With r2SCAN+rVV10, we obtain for a single V atom adsorbed on Ir(111) a shortest adatom–Ir bond length at the global-minimum site of 2.28 angstrom, a perpendicular height over the clean surface's highest atom, in the most favorable site of 1.67 angstrom, a Bader charge at the most stable site of 1.10 e, a Hirshfeld spin moment (absolute value) of the adsorbed atom at its global-minimum adsorption site of 0.00 μB and a ΔE(hcp − fcc) of -0.259 eV.